Compound	Space group	Functional	Remark	Result
I4/mmm MoSi2(001) on P4/nmm BaZrN2(001)	-	r2SCAN+rVV10	-	shortest interatomic distance across the interface 3.24 angstrom; interface dipole 2.25 eV
P-1 HfZrO$_{4}$ (001) [baddeleyite (001)]/Pnma GdScO$_{3}$ (110) interface	-	r2SCAN+rVV10 with HSE06 band edges	4f levels left out	band offset VBM(HfZrO$_{4}$) − VBM(GdScO$_{3}$) -0.530 eV; band offset CBM(HfZrO$_{4}$) − CBM(GdScO$_{3}$) -1.44 eV
Cmcm Gd3NbO7(010) on Pna21 CdP2(100)	-	r2SCAN+rVV10 with HSE06 band edges	4f levels left out	band offset VBM(Gd$_{3}$NbO$_{7}$) − VBM(CdP$_{2}$) -1.78 eV; band offset CBM(Gd$_{3}$NbO$_{7}$) − CBM(CdP$_{2}$) 0.359 eV
interface of In$_{0.75}$Al$_{0.25}$As$_{0.125}$Sb$_{0.875}$ with InSb on InSb(001)	-	HSE06+SOC	-	band offset CBM(InSb) − CBM(In$_{0.75}$Al$_{0.25}$As$_{0.125}$Sb$_{0.875}$) -0.0851 eV; band offset VBM(In$_{0.75}$Al$_{0.25}$As$_{0.125}$Sb$_{0.875}$) − VBM(InSb) -0.0501 eV; calculated E$_{g}$(In$_{0.75}$Al$_{0.25}$As$_{0.125}$Sb$_{0.875}$) 0.212 eV; calculated E$_{g}$(InSb) 0.0771 eV
interface between Ti and ZnTe (001)	-	r2SCAN with HSE06 band edges	this method failed a lab check: a barrier's change between two contacts on one III–V crystal; this method failed a lab check: a barrier's change between two nitrides or other such compounds on Si or Ge	electron Schottky barrier 1.13 eV; hole Schottky barrier 0.828 eV
bilayer with HfSe$_{2}$ on top of Mo$_{x}$W$_{1-x}$Se$_{2}$ (x = 0.75)	-	r2SCAN+rVV10 with HSE06 band edges	-	band offset CBM(HfSe$_{2}$) − CBM(Mo$_{0.75}$W$_{0.25}$Se$_{2}$) -0.962 eV
P6$_{3}$/mmc K$_{3}$Sb (0001) on top of Fd-3m Ge (111)	-	r2SCAN+rVV10	-	work of separation W$_{sep}$ 0.804 J/m^2; shortest interatomic distance across the interface 2.64 angstrom; interface dipole -2.65 eV
Fd-3m LiZn (100) on top of P6$_{3}$/mmc MgMoN$_{2}$ (10-12)	-	r2SCAN+rVV10	this method failed a lab check: work of separation	work of separation W$_{sep}$ 2.19 J/m^2
R3m NiS (11-20)/Fdd2 PtF$_{4}$ (010) interface	-	r2SCAN+rVV10 with HSE06 band edges	this method failed a lab check: a barrier's change between two metals on one substrate	electron Schottky barrier 0.974 eV; hole Schottky barrier 2.33 eV
Pnma MoO$_{3}$ (100)/R-3m TlSbTe$_{2}$ (01-12) interface	-	r2SCAN+rVV10 with HSE06 band edges	-	band offset VBM(MoO$_{3}$) − VBM(TlSbTe$_{2}$) -3.32 eV; band offset CBM(MoO$_{3}$) − CBM(TlSbTe$_{2}$) -0.228 eV
Pnma ZrPtGe (100) on top of Fm-3m CaO (100)	-	r2SCAN+rVV10	this method failed a lab check: work of separation	work of separation W$_{sep}$ 1.60 J/m^2
P4$_{2}$/mmc PtS (101) on top of C2/c BiVO$_{4}$ (010)	-	r2SCAN+rVV10	-	work of separation W$_{sep}$ 0.806 J/m^2; shortest interatomic distance across the interface 2.10 angstrom; interface dipole 0.0286 eV
Fm-3m LiF (100)/Pmna PdP$_{2}$O$_{6}$ (210) interface	-	r2SCAN+rVV10 with HSE06 band edges	-	band offset VBM(LiF) − VBM(PdP$_{2}$O$_{6}$) -0.409 eV; band offset CBM(LiF) − CBM(PdP$_{2}$O$_{6}$) 7.49 eV
P4/nmm SmSF (001)/Pm-3m BaSnO$_{3}$ (100) interface	-	r2SCAN+rVV10 with HSE06 band edges	4f levels left out	band offset VBM(SmSF) − VBM(BaSnO$_{3}$) 0.462 eV; band offset CBM(SmSF) − CBM(BaSnO$_{3}$) -0.0844 eV
Fm-3m CoSi$_{2}$ (111) on top of Fm-3m ZrO$_{2}$ (111), fit 2	-	r2SCAN+rVV10	-	shortest interatomic distance across the interface 1.70 angstrom; interface dipole 1.12 eV
Pd (111) in contact with HfSiO$_{4}$ (101) (zircon structure)	-	r2SCAN+rVV10	this method failed a lab check: a work of adhesion's change between two substrates	work of separation W$_{sep}$ 1.29 J/m^2; work of adhesion (capped at twice the metal surface energy) 1.29 J/m^2; contact angle 108 °
P6$_{3}$/mcm Zr$_{5}$Si$_{3}$ (0001) on top of P-3m1 Pr$_{2}$O$_{3}$ (0001)	-	r2SCAN+rVV10	this method failed a lab check: work of separation	work of separation W$_{sep}$ 1.84 J/m^2
Nb$_{5}$Ba$_{2}$O$_{9}$	No. 123	r2SCAN	-	heat of formation -2.83 eV per atom
VNb$_{2}$TaTe$_{8}$	No. 160	r2SCAN+rVV10	-	heat of formation -0.47 eV per atom
GaS on BiI3	-	r2SCAN+rVV10 with HSE06 band edges	-	band offset CBM(GaS) − CBM(BiI$_{3}$) 1.12 eV
I4/mmm Ba2SnO4(001) on P63/mmc InGaO3(11-20)	-	r2SCAN+rVV10 with HSE06 band edges	-	band offset VBM(Ba$_{2}$SnO$_{4}$) − VBM(InGaO$_{3}$) -0.521 eV; band offset CBM(Ba$_{2}$SnO$_{4}$) − CBM(InGaO$_{3}$) 0.603 eV
Sb (0001) in contact with ZnO (11−20) (wurtzite structure)	-	r2SCAN+rVV10	this method failed a lab check: a work of adhesion's change between two substrates	work of separation W$_{sep}$ 0.580 J/m^2; work of adhesion (capped at twice the metal surface energy) 0.580 J/m^2; contact angle 21.8 °
P42/mmc PtS(112) on P4/nmm PrOI(001)	-	r2SCAN+rVV10 with HSE06 band edges	4f levels left out	band offset VBM(PtS) − VBM(PrOI) 1.68 eV; band offset CBM(PtS) − CBM(PrOI) -1.07 eV
Fm-3m CdF$_{2}$ (110)/I-42d CuInS$_{2}$ (110) interface	-	r2SCAN+rVV10 with HSE06 band edges	-	band offset VBM(CdF$_{2}$) − VBM(CuInS$_{2}$) -4.04 eV; band offset CBM(CdF$_{2}$) − CBM(CuInS$_{2}$) -0.00444 eV